Simulation summary

| crystal | system | method | ΔE_f [eV] |
|---|---|---|---|
| monazite LaPO4 | neutral V_La center, pure-element reservoirs, 24-atom supercell | r²SCAN | 16.21 |